| Compound | Space group | System | Functional | Energy gap from paramagnetic DMFT [eV] | Largest persistent on-site moment along one axis in the paramagnetic DMFT solution [μ_B] | max. local √⟨m_z²⟩ (DMFT) [μ_B] |
|---|---|---|---|---|---|---|
| LaBiNi2O6 | R3, #146 | double counting: following, kelvin: 600 | PBEsol+DMFT at 600 K, paramagnetic | 0.8 | 1.8 | 1.89 |